First-principles data

With PET-OMat-S (machine-learned potential), we obtain for ScNbC2 (R-3m) a shear modulus (Hill average) of 161.0 GPa, a Young's modulus (Hill average) of 388.5 GPa, an elastic constant C11 of 440.5 GPa, an elastic constant C12 of 107.7 GPa, an elastic constant C13 of 121.2 GPa and an elastic constant C33 of 405.1 GPa.
With MACE-MPA-0 (machine-learned potential), we obtain for Ta3Mo5 (Im-3m) a shear modulus (Hill average) of 92.26 GPa, a Young's modulus (Hill average) of 249.8 GPa, an elastic constant C11 of 494.6 GPa, an elastic constant C12 of 180.7 GPa, an elastic constant C44 of 63.66 GPa and a highest zone-centre vibration of the computed cell of 227.2 cm⁻¹.
Calculations on Sc2Ga3AlN6 (P3m1) with PET-MAD-S 1.6 (machine-learned potential) yield a shear modulus (Hill average) of 138.6 GPa, a Young's modulus (Hill average) of 348.1 GPa, an elastic constant C11 of 472.4 GPa, an elastic constant C12 of 147.8 GPa, an elastic constant C13 of 97.08 GPa and an elastic constant C33 of 511.8 GPa.
Calculations on Hg3ZnSe2S2 (Pm) with PET-MAD-S 1.6 (machine-learned potential) yield a shear modulus (Hill average) of 16.07 GPa, a Young's modulus (Hill average) of 43.82 GPa, a highest zone-centre vibration of the computed cell of 276.2 cm⁻¹, a Poisson's ratio (Hill average) of 0.363, a longitudinal speed of sound in a polycrystal of 3.248 km/s and a transverse speed of sound in a polycrystal of 1.507 km/s.
With r2SCAN, we obtain for Li2SrGeS4 (I-42m) a shear modulus (Hill average) of 25.36 GPa, a Young's modulus (Hill average) of 63.99 GPa, an elastic constant C11 of 87.61 GPa, an elastic constant C12 of 28.16 GPa, an elastic constant C13 of 30.39 GPa and an elastic constant C33 of 56.86 GPa.
Calculations on Sb2SeSTe (Pm) with PET-OMat-S+D3(BJ) (machine-learned potential) yield a shear modulus (Hill average) of 18.37 GPa, a Young's modulus (Hill average) of 47.06 GPa, a highest zone-centre vibration of the computed cell of 228.5 cm⁻¹, an energy of mixing from Sb2Se2Te and Sb2S2Te in the R3m structure of 5.351 meV/atom and a Poisson's ratio (Hill average) of 0.281.
Calculations on AuYSe2 (P3m1) with PBE (remark: doubtful) yield a shear modulus (Hill average) of 9.82 GPa, a Young's modulus (Hill average) of 26.67 GPa, an elastic constant C11 of 61.38 GPa, an elastic constant C12 of 46.47 GPa, an elastic constant C13 of 24.69 GPa and an elastic constant C33 of 24.86 GPa.
With SevenNet-l3i5 (machine-learned potential), we obtain for Ni3Ir (Pm-3m) a shear modulus (Hill average) of 95.78 GPa, a Young's modulus (Hill average) of 255.2 GPa, an energy of mixing from Ir and Ni in the Fm-3m structure of 53.24 meV/atom, a Poisson's ratio (Hill average) of 0.333, a longitudinal speed of sound in a polycrystal of 5.393 km/s and a transverse speed of sound in a polycrystal of 2.701 km/s.
Calculations on zinc-blende GaAs (F-43m) with PBE yield a shear modulus (Hill average) of 40.17 GPa, a Young's modulus (Hill average) of 98.55 GPa, an elastic constant C11 of 97.73 GPa, an elastic constant C12 of 41.27 GPa and an elastic constant C44 of 50.89 GPa. When it is measured, the shear modulus is 46.6 GPa, the Young's modulus is 117 GPa, the C11 is 122.1 GPa (298 K), the C12 is 53.72 GPa (zincblende, single crystal, 298 K, adiabatic) and the C44 is 59.5 GPa (zinc blende, single crystal, 300 K).
With MACE-MPA-0 (machine-learned potential), we obtain for Mg4InSb (R-3m) a shear modulus (Hill average) of 14.60 GPa, a Young's modulus (Hill average) of 38.97 GPa, an elastic constant C11 of 59.29 GPa, an elastic constant C12 of 29.58 GPa, an elastic constant C13 of 29.32 GPa and an elastic constant C33 of 58.48 GPa.
With PBE, we obtain for Y4Bi3Sb (Pm-3m) a shear modulus (Hill average) of 32.70 GPa, a Young's modulus (Hill average) of 82.04 GPa, a highest zone-centre vibration of the computed cell of 147.6 cm⁻¹, an energy of mixing from YBi and YSb in the Fm-3m structure of 3.682 meV/atom, a Poisson's ratio (Hill average) of 0.255 and a longitudinal speed of sound in a polycrystal of 3.679 km/s.
Calculations on ordered InAs0.75Sb0.25 (P-43m) with PET-MAD-S 1.6 (machine-learned potential) yield a shear modulus (Hill average) of 22.37 GPa, a Young's modulus (Hill average) of 58.63 GPa, an elastic constant C11 of 70.22 GPa, an elastic constant C12 of 42.23 GPa, an elastic constant C44 of 30.63 GPa and a Poisson's ratio (Hill average) of 0.310.
Calculations on PtGe4 (P4/nbm) with PET-MAD-S 1.6 (machine-learned potential) yield a shear modulus (Hill average) of 35.82 GPa, a Young's modulus (Hill average) of 93.65 GPa, an elastic constant C11 of 137.1 GPa, an elastic constant C12 of 60.86 GPa, an elastic constant C13 of 56.03 GPa and an elastic constant C33 of 113.3 GPa.
Calculations on Fe3PtPd4Ni4 (Pm) with SevenNet-0 (machine-learned potential) yield a shear modulus (Hill average) of 48.15 GPa, a Young's modulus (Hill average) of 130.5 GPa and a Poisson's ratio (Hill average) of 0.355.
With PET-OMAD-S (machine-learned potential), we obtain for Mo3Ag2 (C2/m) a shear modulus (Hill average) of 49.18 GPa, a Young's modulus (Hill average) of 136.9 GPa, a Poisson's ratio (Hill average) of 0.392, a longitudinal speed of sound in a polycrystal of 5.081 km/s, a transverse speed of sound in a polycrystal of 2.145 km/s and an elastic Debye temperature of 288.7 K.
With SevenNet-0 (machine-learned potential), we obtain for Ti2TaPd3Si3 (Amm2) a shear modulus (Hill average) of 38.78 GPa, a Young's modulus (Hill average) of 107.7 GPa, a highest zone-centre vibration of the computed cell of 367.8 cm⁻¹, a Poisson's ratio (Hill average) of 0.389, a longitudinal speed of sound in a polycrystal of 5.066 km/s and a transverse speed of sound in a polycrystal of 2.158 km/s.
With SevenNet-0 (machine-learned potential), we obtain for HfZrMn4 (P63mc) a shear modulus (Hill average) of 22.29 GPa, a Young's modulus (Hill average) of 64.05 GPa, a highest zone-centre vibration of the computed cell of 222.3 cm⁻¹, an energy of mixing from ZrMn2 and HfMn2 in the P63/mmc structure of -1.409 meV/atom, a Poisson's ratio (Hill average) of 0.437 and a longitudinal speed of sound in a polycrystal of 4.586 km/s.
With MACE-MPA-0 (machine-learned potential), we obtain for SrCaC2O6 (R-3) a shear modulus (Hill average) of 26.98 GPa, a Young's modulus (Hill average) of 71.52 GPa, a highest zone-centre vibration of the computed cell of 1397 cm⁻¹, a Poisson's ratio (Hill average) of 0.325, a longitudinal speed of sound in a polycrystal of 5.882 km/s and a transverse speed of sound in a polycrystal of 2.992 km/s.
Calculations on ordered Ba0.5Sr0.5ZrO3 (R3m) with rigid-ion Morse (force field) (remark: doubtful) yield a shear modulus (Hill average) of 102.7 GPa, a Young's modulus (Hill average) of 259.1 GPa, an elastic constant C11 of 387.7 GPa, an elastic constant C12 of 77.64 GPa, an elastic constant C44 of 77.53 GPa and a highest zone-centre vibration of the computed cell of 956.6 cm⁻¹.
Calculations on LiAgO (I4/mmm) with SevenNet-0 (machine-learned potential) yield a shear modulus (Hill average) of 21.44 GPa, a Young's modulus (Hill average) of 56.21 GPa, an elastic constant C11 of 83.03 GPa, an elastic constant C12 of 50.13 GPa, an elastic constant C13 of 26.11 GPa and an elastic constant C33 of 79.13 GPa.
Calculations on Y2PtPdBi2 (R3m) with PET-MAD-S 1.6 (machine-learned potential) yield a shear modulus (Hill average) of 37.24 GPa, a Young's modulus (Hill average) of 98.32 GPa, an elastic constant C11 of 142.4 GPa, an elastic constant C12 of 66.95 GPa, an elastic constant C13 of 63.49 GPa and an elastic constant C33 of 147.4 GPa.
Calculations on ordered CaTe0.25Se0.75 (Pm-3m) with PET-MAD-S 1.6 (machine-learned potential) yield a shear modulus (Hill average) of 32.99 GPa, a Young's modulus (Hill average) of 80.40 GPa, an energy of mixing from CaTe and CaSe in the Fm-3m structure of 33.72 meV/atom, a Poisson's ratio (Hill average) of 0.219, a longitudinal speed of sound in a polycrystal of 4.839 km/s and a transverse speed of sound in a polycrystal of 2.904 km/s.
With PET-MAD-S 1.6 (machine-learned potential), we obtain for ordered HfSi0.5Sn0.5 (P21/m) a shear modulus (Hill average) of 60.73 GPa, a Young's modulus (Hill average) of 155.0 GPa, a Poisson's ratio (Hill average) of 0.276, a longitudinal speed of sound in a polycrystal of 4.301 km/s, a transverse speed of sound in a polycrystal of 2.393 km/s and an elastic Debye temperature of 293.7 K.
With MACE-MPA-0 (machine-learned potential), we obtain for ordered In0.25Al0.75As0.75Sb0.25 (Cm) a shear modulus (Hill average) of 27.59 GPa, a Young's modulus (Hill average) of 72.15 GPa, a highest zone-centre vibration of the computed cell of 333.4 cm⁻¹, a Poisson's ratio (Hill average) of 0.308, a Vickers hardness (empirical estimate) of 4.166 GPa and a longitudinal speed of sound in a polycrystal of 4.810 km/s.
Calculations on Na2TaNbO6 (P4/m) with PBEsol yield a shear modulus (Hill average) of 111.3 GPa, a Young's modulus (Hill average) of 264.1 GPa and a highest zone-centre vibration of the computed cell of 889.9 cm⁻¹.
Calculations on TaRu2Al (P4/mmm) with PET-MAD-S 1.6 (machine-learned potential) yield a shear modulus (Hill average) of 119.5 GPa, a Young's modulus (Hill average) of 300.1 GPa, an elastic constant C11 of 391.9 GPa, an elastic constant C12 of 135.0 GPa, an elastic constant C13 of 93.91 GPa and an elastic constant C33 of 410.0 GPa.
With SevenNet-0+D3(BJ) (machine-learned potential), we obtain for ordered Sb2S0.5Se1.5Te (Cm) a shear modulus (Hill average) of 10.69 GPa, a Young's modulus (Hill average) of 29.35 GPa and a Poisson's ratio (Hill average) of 0.373.
Calculations on Co2NiRuSi8 (I4/mmm) with GFN1-xTB (tight binding) yield a shear modulus (Hill average) of 23.72 GPa, a Young's modulus (Hill average) of 67.20 GPa and a highest zone-centre vibration of the computed cell of 404.5 cm⁻¹.
Calculations on ordered Ga0.4Al0.6P0.2As0.8 (I-4m2) with PET-MAD-S 1.6 (machine-learned potential) yield a shear modulus (Hill average) of 41.14 GPa, a Young's modulus (Hill average) of 102.8 GPa, an elastic constant C11 of 130.9 GPa, an elastic constant C12 of 23.94 GPa, an elastic constant C13 of 49.91 GPa and an elastic constant C33 of 104.8 GPa.
With PET-OMat-S (machine-learned potential), we obtain for CoAg (P63/mmc) a shear modulus (Hill average) of 44.13 GPa, a Young's modulus (Hill average) of 118.6 GPa, an elastic constant C11 of 208.1 GPa, an elastic constant C12 of 121.6 GPa, an elastic constant C13 of 72.32 GPa and an elastic constant C33 of 198.3 GPa.
Calculations on beta-MgCl2 with rev-vdW-DF2 yield a shear modulus (Hill average) of 13.16 GPa, a Young's modulus (Hill average) of 33.15 GPa, an elastic constant C11 of 72.65 GPa, an elastic constant C12 of 18.48 GPa, an elastic constant C13 of 7.63 GPa and an elastic constant C33 of 24.93 GPa.
Calculations on Ir2Co3 (Immm) with PET-OMat-S (machine-learned potential) yield a shear modulus (Hill average) of 120.8 GPa, a Young's modulus (Hill average) of 301.8 GPa, a Poisson's ratio (Hill average) of 0.248, a longitudinal speed of sound in a polycrystal of 4.922 km/s, a transverse speed of sound in a polycrystal of 2.848 km/s and an elastic Debye temperature of 405.4 K.